Simulation summary

Compound, Symmetry, Method, Remark, Energy of mixing from Li3N and Li3P in the P6/mmm structure [meV/atom]
Li₉P₂N, "R3̄m, rhombohedral", optB88-vdW, doubtful: it includes the strain energy of another functional's geometry, 38.00